DFT results

Calculations on CuCo7Nb3Ti (R3m) with MACE-MPA-0 (machine-learned potential) yield a wavenumber of the lowest-lying optical phonon at the Brillouin zone centre (negative if imaginary) of 64.44 1/cm.